DFT results

| compound | symmetry | case | theory | remark | enthalpy relative to the Fd-3m structure [meV/atom] |
|---|---|---|---|---|---|
| PbSnO3 | R-3c | at p = 6 GPa | WC | doubtful: it includes the strain energy of another functional's geometry | -149.8 |